DFT results

Al1 Ni1 Rh2(110) surface (No. 225), thickness t = 8.3 Å by r2SCAN meta-GGA -> mean distance to the nearest neighbour 2.520 Å, distance between the film's outermost nuclei 6.299 Å, shortest distance between two atoms 2.485 Å
Bi1 Ru4 Y3 (No. 12) by r2SCAN meta-GGA -> lattice constant a 8.260 Å, lattice constant b 4.771 Å, lattice constant c 8.216 Å, density 9.576 g/cm³, mean distance to the nearest neighbour 2.843 Å, mean distance from Bi to its 8 nearest neighbours 2.894 Å